DFT results

Crystal; Space group; System; Theory; Result
vanadium pentoxide (V₂O₅); Cm; on the lattice of Ta2O5; DFT-r2SCAN; "mean distance to the nearest neighbour 1.725 Å; mean distance from the V site to its first shell of neighbours 2.024 Å"
ordered Sr₀.₅Ca₀.₅MnO₃; Fm3̄m; on the lattice of SrCaTi2O6; DFT-PBEsol; "mean distance to the nearest neighbour 2.096 Å; mean distance from the Mn site to its 6 nearest neighbours 1.935 Å"